Calculated properties

Within rev-vdW-DF2, a (11$\bar{2}$0) slab of Ca$_2$Au$_2$PSb (P3m1) (6.7 Å film) (remark: doubtful: it includes the strain energy of another functional's geometry) is found to have an E$_{surf}$ of 0.6 J m-2.
A (10$\bar{1}$1) slab of Ir$_4$Ni (R$\bar{3}$m) (4.6 Å film) was studied in PBEsol, where its E$_{surf}$ equals 3.1 J m-2.
Within MACE-MPA-0 (machine-learned potential), a (001) slab of ScPdIn$_2$ (Cmcm) (14.5 Å film) is found to have an E$_{surf}$ of 1.0 J m-2.
A (100) slab of LaPdAgSn$_2$ (P4/nmm) (9.1 Å film) was studied in r²SCAN, where its E$_{surf}$ equals 1.0 J m-2.
Within HSE06, a (010) slab of V$_4$W$_5$ (C2/m) (4.3 Å film) (remark: doubtful: it includes the strain energy of another functional's geometry) is found to have an E$_{surf}$ of 3.4 J m-2.
A (100) slab of Zr$_2$ZnAl (I4/mmm) (10.7 Å film) was studied in HISS (remark: doubtful: it includes the strain energy of another functional's geometry), where its E$_{surf}$ equals 1.8 J m-2.
Within r²SCAN, a (110) slab of Sc$_2$SbTe (P4/mmm) (11.6 Å film) is found to have an E$_{surf}$ of 0.4 J m-2.
A (10$\bar{1}$0) slab of Sc$_3$RuAl$_3$Sn$_2$ (P$\bar{6}$2m) (18.0 Å film) was studied in HSE06 (remark: doubtful: it includes the strain energy of another functional's geometry), where its E$_{surf}$ equals 1.2 J m-2.
A (11$\bar{2}$0) slab of TaMo$_3$C$_2$N$_2$ (P$\bar{6}$m2) (7.2 Å film) was studied in r2SCAN+SOC, where its E$_{surf}$ equals 3.1 J m-2.
Within HSE06, a (010) slab of CaBiO$_3$ (P2$_1$/c) (9.0 Å film) is found to have an E$_{surf}$ of 0.6 J m-2.
A (10$\bar{1}$1) slab of Nb$_6$Mn$_7$ (R$\bar{3}$m) (4.1 Å film) was studied in PBEsol, where its E$_{surf}$ equals 3.2 J m-2.
The (001) surface of Mn2Ni4Zn3 (C2/m) (14.7 Å film) was studied in PBEsol, where its E$_{surf}$ equals 1.8 J m-2.
Within WC, a (001) slab of FeAl$_3$ (P4$_2$/mnm) (6.3 Å film) (remark: doubtful: it includes the strain energy of another functional's geometry) is found to have an E$_{surf}$ of 2.3 J m-2.
Within HSEsol, a (100) slab of KAgSe (P4/nmm) (8.9 Å film) (remark: doubtful: it includes the strain energy of another functional's geometry) is found to have an E$_{surf}$ of 0.4 J m-2.
The (110) surface of CrPd3Au (C2/c) (8.6 Å film) was studied in HSE06 (remark: not the ground state; doubtful: it includes the strain energy of another functional's geometry), where its E$_{surf}$ equals 1.3 J m-2.
The (001) surface of BaSnS3 (Pnma) (7.3 Å film) was studied in r²SCAN, where its E$_{surf}$ equals 0.6 J m-2.
Within PBEsol, a (100) slab of CdHg$_2$Zn$_2$Se$_5$ (Imm2) (8.3 Å film) is found to have an E$_{surf}$ of 0.3 J m-2.
Within PBEsol, a (010) slab of Ga$_3$AlN$_2$As$_2$ (Cm) (7.1 Å film) is found to have an E$_{surf}$ of 0.1 J m-2.
A (110) slab of CaPdBi (F$\bar{4}$3m) (9.5 Å film) was studied in r²SCAN, where its E$_{surf}$ equals 0.7 J m-2.
The (110) surface of Ta4MoCr (P4/mmm) (11.2 Å film) was studied in r2SCAN+rVV10, where its E$_{surf}$ equals 3.0 J m-2.
A (11$\bar{2}$0) slab of HgZn$_2$S$_2$Se (P3m1) (7.9 Å film) was studied in HISS+SOC (remark: doubtful: it includes the strain energy of another functional's geometry), where its E$_{surf}$ equals 0.3 J m-2.
Within r2SCAN+SOC, a (010) slab of Pt$_2$B (Pnnm) (11.2 Å film) is found to have an E$_{surf}$ of 2.1 J m-2.
Within LDA, a (110) slab of Sc$_2$AgGa (P4/mmm) (4.7 Å film) (remark: doubtful: it includes the strain energy of another functional's geometry) is found to have an E$_{surf}$ of 1.4 J m-2.
Within HSE06, a (010) slab of ZrPt$_4$Pd (Cmcm) (11.9 Å film) (remark: doubtful: it includes the strain energy of another functional's geometry) is found to have an E$_{surf}$ of 2.3 J m-2.
Within r2SCAN+SOC, a (001) slab of TiRh$_2$ (Pnma) (15.6 Å film) (remark: doubtful: it includes the strain energy of another functional's geometry) is found to have an E$_{surf}$ of 2.3 J m-2.
A (10$\bar{1}$0) slab of ThPtAl (P$\bar{6}$2m) (6.2 Å film) was studied in r2SCAN+SOC (remark: doubtful: it includes the strain energy of another functional's geometry), where its E$_{surf}$ equals 1.7 J m-2.
A (11$\bar{2}$0) slab of Sc$_2$CS (P6$_3$/mmc) (6.8 Å film) was studied in PBEsol, where its E$_{surf}$ equals 1.8 J m-2.
Within LDA, a (110) slab of TiNbV (P4/nmm) (6.7 Å film) (remark: doubtful: it includes the strain energy of another functional's geometry) is found to have an E$_{surf}$ of 2.4 J m-2.
Within PBEsol, the (100) surface of Li2EuGeS4 (I-42m) (13.0 Å film) is found to have an E$_{surf}$ of 0.5 J m-2.
Within WC, a (100) slab of Sr$_6$Zn$_5$Al (Cmmm) (8.1 Å film) (remark: doubtful: it includes the strain energy of another functional's geometry) is found to have an E$_{surf}$ of 0.7 J m-2.
Within PBEsol, a (11$\bar{2}$0) slab of InGa$_2$N$_2$As (P3m1) (7.1 Å film) is found to have an E$_{surf}$ of 0.6 J m-2.
A (100) slab of InAl$_2$As$_2$Sb (I$\bar{4}$m2) (10.6 Å film) was studied in r²SCAN, where its E$_{surf}$ equals 0.7 J m-2.